We ran rev-vdW-DF2 on r2SCAN+rVV10 geometries on the reaction Si-C + HF → Si-F + H-C of one molecule with one Si-C bond in SiCO glass without hydrogen (carbon content 9 at.%, represented by Si42C10O64) (one typical bond, r(Si–C) = 1.89 Å, CN(attacked Si) = 3 O + 1 C, CN(leaving C) = 4 Si, θ at C = 107°, 114°, 117° relative to the bond) (remark: the same calculation in r2SCAN+rVV10 missed its lab check on reaction energies; the glass is a bond-switching model) and found that its overall reaction energy from the free gas molecule and guest-free glass to the product (negative if downhill) is 0.52 eV.
When the reaction C2H6* → 2 CH3* on Si-terminated C54-TiSi2(111) is calculated with optB88-vdW//rev-vdW-DF2 (remark: not checked against measurements), the reaction energy at infinite separation of the adsorbed species is 0.16 eV.
We ran optB88-vdW//rev-vdW-DF2 on the elementary step CH3C(CH)NCHC* + * → CH3C(CH)N* + CHC* on Si-terminated CoSi2(111) (remark: not checked against measurements) and found that its reaction energy at infinite separation of the adsorbed species is 0.22 eV.
We ran RPBE//rev-vdW-DF2 on SiH3I(ads) → SiH2I(ads) + H(ads) on Si-terminated TaSi2(10-12) (remark: not checked against measurements) and found that its reaction energy at infinite separation of the adsorbed species is -0.87 eV.